formula, system, theory, remark, specific resistance added to the clean boundary's [fΩ m²], specific resistance [fΩ m²], mean electron reflection probability [%], Landauer conductance per area [×10¹⁵ S/m²]
Ag solute at the fcc Ir Σ7 (321)[-111] STGB, "taking the place of iridium atoms, 3.62 solute atoms per square nanometre", r2SCAN + Landauer transport, this method missed its lab check on pure metals' clean boundaries; the solute changed the boundary's structure; the functionals differ widely on the added resistance; may not be converged, -0.084, 0.671, 57.4, 0.8546